[rev-vdW-DF2//r2SCAN+rVV10] clean (100) facet of Cu, inhibitor layer of aniline (bound by aniline → C6H6N* + ½ H2), supercell area of 1.01 nm² (remark: r2SCAN+rVV10 missed its lab check on layers' densities and losses): reaction energy per molecule for raising the grafting density from 0 to 1 nm⁻² = -0.50 eV, reaction energy per molecule for raising the grafting density from 1 to 2 nm⁻² = -0.43 eV, reaction energy per molecule for raising the grafting density from 2 to 3 nm⁻² = -0.54 eV, reaction energy per molecule for raising the grafting density from 3 to 3.9 nm⁻² = -0.55 eV, reaction energy per molecule for raising the grafting density from 3.9 to 4.9 nm⁻² = 0.59 eV
[HSE06-D3(BJ)//r2SCAN+rVV10] amorphous SiO2 with 4.1 OH per nm², inhibitor layer of methanesulfonic acid (bound by MeSO3H + OH* → CH3SO3* + H2O), 1.45 nm² cell (remark: r2SCAN+rVV10 missed its lab check on layers' densities and losses; one patch of a glass that a learned potential made; the slab has a lower form): reaction energy per molecule for raising the grafting density from 0 to 0.7 nm⁻² = -0.53 eV, reaction energy per molecule for raising the grafting density from 0.7 to 1.4 nm⁻² = -0.23 eV, reaction energy per molecule for raising the grafting density from 1.4 to 2.1 nm⁻² = -0.23 eV, reaction energy per molecule for raising the grafting density from 2.1 to 2.8 nm⁻² = -0.13 eV, reaction energy per molecule for raising the grafting density from 2.8 to 3.4 nm⁻² = -0.17 eV, reaction energy per molecule for raising the grafting density from 3.4 to 4.1 nm⁻² = 0.73 eV